tetragonal Al1 Hg2 Li1 Se4 (space group I-4, No. 82) by LC-ωPBE+SOC → computed Eg (direct) 6.143 eV
LaAlTa2O8 (space group Cmmm) by r2SCAN+rVV10 → computed Eg (direct) 3.077 eV
RbKAu2SeS (space group Amm2), +0.5% biaxial strain in the (001) plane by PBEsol → computed Eg (direct) 2.034 eV
rhombohedral Ga4 Mg1 P4 S1 (space group R3m, No. 160), at the lattice parameters of CdGa4P4S by HSE06 → computed Eg (direct) 2.090 eV
tetragonal Ag1 B1 Cu1 Ga1 O4 (space group I-4, No. 82) by HSE06 (remark: doubtful) → computed Eg (direct) 1.569 eV
SbNO (space group Cc), +1% biaxial strain in the (001) plane by HSE06 → computed Eg (direct) 3.086 eV, strain-induced change in total energy 0.489 meV/atom, mean in-plane stress (negative in compression) 0.392 GPa
GaAlB2N4 (space group Amm2), -2.25% biaxial strain in the (001) plane by HSE06 → computed Eg (direct) 4.706 eV, strain-induced change in total energy 14.30 meV/atom, mean in-plane stress (negative in compression) -12.61 GPa
orthorhombic Ba1 Li1 S1 Sc1 Se2 (space group Cmcm, No. 63), biaxial ε∥ = -1%, (100) plane by r²SCAN → computed Eg (direct) 1.863 eV
tetragonal As1 B5 N2 P2 (space group I-4m2, No. 119), at 2.5 GPa by BEEF-vdW → computed Eg (direct) 0.420 eV
2H-silver aluminate, biaxial ε∥ = +1.5%, (11-20) plane by optB88-vdW → computed Eg (direct) 2.328 eV
monoclinic Mg1 S6 V2 (space group C2/m, No. 12), +3% biaxial strain parallel to (001), zero out-of-plane strain by TASK → computed Eg (direct) 1.155 eV
tetragonal ordered BeS0.5Se0.5 (space group P-4m2, No. 115), biaxial ε∥ = +2%, (100) plane by HSE06 → computed Eg (direct) 3.624 eV